compound & functional & remark & formation energy relative to CH4(g), NH3(g), SiH4(g) and H2(g) [eV] \\
\hline
SiH2N(C(CH3)(NCH3))(CH3) adsorbed on Ru/Si-terminated CsCl-type RuSi(110) & RPBE//rev-vdW-DF2 & the same calculation in rev-vdW-DF2 missed its lab check & 4.40 \\